First-principles data

Compound & Space group & Method & Result \\
\hline
CaSmCuO$_{3}$Cl & No. 129 & r2SCAN+U & enthalpy of formation -2.67 eV/atom \\
C9H14CuF3O3S & P-1 & r2SCAN+rVV10 & per-atom electron population of the occupied O(2p) states 4.8; occupied O 2p band centre relative to the VBM -4.62 eV; per-atom electron population of the occupied S(3p) states 1.4; occupied S 3p band centre relative to the VBM -7.60 eV; per-atom electron population of the occupied F(2p) states 5.1; occupied F 2p band centre relative to the VBM -7.00 eV \\
Co$_{4}$NiRhIr$_{2}$ & No. 123 & r²SCAN & bulk modulus B 232 GPa \\
Hf$_{2}$GaN & No. 166 & r²SCAN & reflectance at a wavelength of 450 nm 56 %; reflectance at a wavelength of 550 nm 53 %; reflectance at a wavelength of 633 nm 57 %; reflectance at a wavelength of 650 nm 57 % \\